Simulation summary

## Ba2IrAu [R3m], -1.2% (0001) biaxial strain
LDA results
remark: doubtful: the average over energy may be far from the value at the Fermi level itself, and can even change the other way
DOS within ~0.2 eV of EF: 0.732 states/eV per atom

## Nb8Fe [Fmmm], at 4 GPa
r2SCAN results
DOS within ~0.2 eV of EF: 0.948 states/eV per atom

## Ti5WV4 [P4/mmm], at 4 GPa
PBEsol results
DOS within ~0.2 eV of EF: 1.984 states/eV per atom
GH: 28.33 GPa
Young's modulus E in the Hill approximation: 80.55 GPa
elastic constant C11: 214.7 GPa
elastic constant C12: 147.6 GPa
elastic constant C13: 152.0 GPa

## perovskite-type SmRh3B
PBEsol+SOC results
DOS within ~0.2 eV of EF: 2.388 states/eV per atom
largest local spin magnetic moment μ_spin: 5.117 μB
largest magnitude of the atomic orbital moment μL: 2.162 μB

## Fe4CoNi3 [P4/mmm]
HSE06 results
DOS within ~0.2 eV of EF: 0.503 states/eV per atom
spin polarization near the Fermi level: -63.13 %
largest local spin magnetic moment μ_spin: 3.272 μB

## NiZn3 [I4/mmm], in the unit cell of NiAu3
rMS-RPBEl results
remark: doubtful: the average over energy may be far from the value at the Fermi level itself, and can even change the other way
DOS within ~0.2 eV of EF: 0.407 states/eV per atom

## Rh2SiAs [Pmc21]
HSE12 results
DOS within ~0.2 eV of EF: 0.106 states/eV per atom

## TaV2Si6 [C222], +1.5% biaxial strain in the (001) plane
r²SCAN+rVV10 results
DOS within ~0.2 eV of EF: 0.425 states/eV per atom

## MnCoS2 [P-4m2]
vdW-DF-cx results
DOS within ~0.2 eV of EF: 0.672 states/eV per atom
mean Fermi velocity ⟨vF⟩: 2.245 10⁵ m/s

## CdZnTe2 [Amm2]
r²SCAN+D3(BJ) results
DOS within ~0.2 eV of EF: 0.232 states/eV per atom
mean Fermi velocity ⟨vF⟩: 5.521 10⁵ m/s

## CoCuIn [I4mm], at 12 GPa
WC results
DOS within ~0.2 eV of EF: 0.633 states/eV per atom
mean Fermi velocity ⟨vF⟩: 3.007 10⁵ m/s

## HfZnGa [P63/mmc], in the unit cell of TiZnGa
LDA results
DOS within ~0.2 eV of EF: 0.286 states/eV per atom

## Ni3InSn3 [Cm], in the unit cell of Ni3PdSn3
HSE06 results
DOS within ~0.2 eV of EF: 0.311 states/eV per atom

## MgIn2 [I4/mmm], +4.5% uniaxial strain along [110]
LDA results
DOS within ~0.2 eV of EF: 0.417 states/eV per atom
mean Fermi velocity ⟨vF⟩: 11.57 10⁵ m/s
σ_uniaxial (tensile > 0): 0.946 GPa

## LaSc4Ga5 [P4/mmm]
r2SCAN results
DOS within ~0.2 eV of EF: 0.438 states/eV per atom

## Lu4ZrAg5 [P4/mmm]
HSE06 results
DOS within ~0.2 eV of EF: 0.611 states/eV per atom

## WV2C [Cmcm], +3% uniaxial strain along [100]
BLYP results
DOS within ~0.2 eV of EF: 0.502 states/eV per atom

## Ru2CoAl4 [P4/mmm]
r2SCAN results
DOS within ~0.2 eV of EF: 0.258 states/eV per atom
GH: 90.35 GPa
Young's modulus E in the Hill approximation: 230.6 GPa
elastic constant C11: 307.6 GPa
elastic constant C12: 98.40 GPa
elastic constant C13: 108.2 GPa

## HfCoGa2 [Cmcm], +2% (100) biaxial strain
PBEsol results
DOS within ~0.2 eV of EF: 0.418 states/eV per atom
energy relative to the unstrained structure: 7.624 meV atom⁻¹
direction-averaged in-plane stress σip (positive for tension): 4.066 GPa

## Co4Al3Ge [Pmmm], ε_[001] = -1%, uniaxial
r2SCAN results
DOS within ~0.2 eV of EF: 0.378 states/eV per atom
spin polarization near the Fermi level: 55.76 %
largest local spin magnetic moment μ_spin: 0.617 μB

## CoNi2Ge4 [C2/m], on the lattice of CoPt2Ge4
r2SCAN results
DOS within ~0.2 eV of EF: 0.451 states/eV per atom

## Zr4Si2CN [P-3m1]
MS1 results
DOS within ~0.2 eV of EF: 0.350 states/eV per atom

## IrRu3 [Pm-3m]
LDA results
DOS within ~0.2 eV of EF: 0.879 states/eV per atom
mean Fermi velocity ⟨vF⟩: 6.615 10⁵ m/s

## WIrNi4 [F-43m], -1% (001) biaxial strain
OFR2 results
DOS within ~0.2 eV of EF: 1.047 states/eV per atom

## BaVCoP2 [I-4m2], at 6 GPa
PBEsol results
DOS within ~0.2 eV of EF: 0.887 states/eV per atom
spin polarization near the Fermi level: 25.26 %
largest local spin magnetic moment μ_spin: 0.279 μB

## TiZrS2Se2 [P-3m1]
vdW-DF-cx results
DOS within ~0.2 eV of EF: 0.289 states/eV per atom

## W2Ru5Ni [Amm2]
HSE06 results
DOS within ~0.2 eV of EF: 0.399 states/eV per atom

## MgLa3O [Pm-3m], ε_[001] = -2%, uniaxial
HSE06 results
DOS within ~0.2 eV of EF: 0.548 states/eV per atom

## Fe7Co2 [P-3m1]
r2SCAN results
DOS within ~0.2 eV of EF: 0.313 states/eV per atom
spin polarization near the Fermi level: -22.03 %
largest local spin magnetic moment μ_spin: 2.827 μB

## Sn2CrTe6 [C2/m]
MS-B86bl results
DOS within ~0.2 eV of EF: 0.567 states/eV per atom
spin polarization near the Fermi level: 1.60 %
largest local spin magnetic moment μ_spin: 3.094 μB

## Ga4S4SeTe [C2/m]
MS1 results
DOS within ~0.2 eV of EF: 0.402 states/eV per atom

## Nb8Re [I4/mmm], at 8 GPa
HSE06 results
DOS within ~0.2 eV of EF: 0.899 states/eV per atom